DFT results

KMnS2 [C2/c, No. 15] by GGA-PBE → formation energy per atom -0.91 eV atom⁻¹
LaFeSi [P4/nmm, No. 129], neutral iron vacancy, 24 atoms per supercell by GGA-PBE → near-Fermi-level density of states (DOS, window half-width ≈ 0.4 eV) 0.880 states/eV per atom
CoNi6 [C2/m, No. 12] by MEAM (force field) (remark: without LO-TO splitting) → ω_max(Γ) 291 cm⁻¹
NbSeTe [P-3m1, No. 164], isolated sheet, 2-layer slab by PBE+D3(BJ) → cleavage energy 0.61 J m⁻²